Calculated properties

hcp Ta (space group P63/mmc) was studied in PET-OMat-S (machine-learned potential), where its total energy with respect to the body-centered cubic phase equals 269.6 meV atom⁻¹.